Simulation summary

With rev-vdW-DF2, we obtain for the reaction Ru(chd)(CO)3* → Ru(cyclo[CH2CHCHCHCHCH])(CO)3* + H* on Ru(0001) precovered with 7.5 CO per nm² (1.59 nm² cell, chd: 1,3-cyclohexadiene) (remark: this method missed its lab check on clean surfaces' barriers; the barrier may be too high, as the path starts above the reactants' lowest state; it binds differently on the clean surface; the clean surface's cell may differ in width) an ETS(covered) − ETS(clean), both relative to the gas phase of 1.32 eV. Calculations on the reaction HCOOH* → COOH* + H* on Mo(110) precovered with 8.9 Cl per nm² (1.12 nm² cell) with r²SCAN+rVV10//rev-vdW-DF2 (remark: the same calculation in rev-vdW-DF2 missed its lab check on clean surfaces' barriers; the layer rearranges into a higher form than its reference, and a lower one may exist; it binds differently on the clean surface) yield an ETS(covered) − ETS(clean), both relative to the gas phase of 2.27 eV.